First-principles data

r²SCAN gives a substitutional Cl impurity at the S site (site 2 of 3) in InBiAg2S4 (Pmn2_1) (doped with 6.25% chlorine) a mean distance from the doped site to its 4 nearest neighbours of 2.862 Å and a change in volume per atom of 0.060 %.
HSE gives Pd substituting for Mg in Mg3N2 (Ia-3) (1 in 24) (remark: doubtful: the result may have an error that comes from the set-up or the analysis) a mean distance from the doped site to its 4 nearest neighbours of 2.236 Å.
r²SCAN predicts that a substitutional Y impurity at the Te site in gamma-tellurium dioxide (P2_12_12_1) (1/8 substitution) has a mean distance from the doped site to its 4 nearest neighbours of 2.265 Å and a change in volume per atom of -1.105 %.
r²SCAN predicts that P substituting for Si (site 7 of 9) in Ge7Si9 (Cm) (3.7% P) has a mean distance from the doped site to its 4 nearest neighbours of 2.397 Å and a change in volume per atom of -0.262 %.
r2SCAN+rVV10 gives a substitutional Al impurity at the Pd site in SnPdSe3 (C2/m) (1/6 substitution) a mean distance from the doped site to its 4 nearest neighbours of 2.573 Å and a change in volume per atom of -0.786 %.
GGA-PBEsol predicts that a substitutional K impurity at the Mo site in powellite (calcium molybdate) (1/8 substitution) has a mean distance from the doped site to its 4 nearest neighbours of 2.524 Å and a change in volume per atom of 2.354 %.
r²SCAN predicts that a substitutional Cl impurity at the S site in Cd5MgSTe5 (P3m1) (1/4 substitution) (remark: doubtful: a label or description may not fit the structure that was computed) has a mean distance from the doped site to its 4 nearest neighbours of 3.030 Å.
r²SCAN predicts that a substitutional Ga impurity at the Sn site in Sn2Tl2S3 (C2/c) (1/8 substitution) (remark: doubtful: a label or description may not fit the structure that was computed) has a mean distance from the doped site to its 4 nearest neighbours of 2.515 Å.